## cubic intermetallic Mo6IrPt (Pm-3), Pb incorporated on the Pt sublattice, sublattice concentration 1/4
MACE-MPA-0 (machine-learned potential) results
substitutional energy: 2.5 eV

## trigonal AgScP2S6 (P-31c), La incorporated on the Sc sublattice, sublattice concentration 1/4
MACE-MPA-0+D3(BJ) (machine-learned potential) results
substitutional energy: -0.2 eV